First-principles data

crystal & case & functional & remark & initial-state adsorption energy E_ads (negative values indicate binding) [eV] & E_rxn, isolated reactants to isolated products [eV] & reaction energy with products still adsorbed, relative to the separated reactants [eV] & ΔE_des of the gaseous product [eV] \\
\hline
Si(111) whose top-layer Si atoms each carry one H & etch step (*Si)3SiH + HBr(g) → (*Si)3SiBr + H2(g) (HBr replacing H), in-plane supercell area: 1.15 nm2 & HSE06-D3(BJ)//r2SCAN+rVV10 & not checked against measurements & -0.20 & -0.98 & -1.04 & 0.05 \\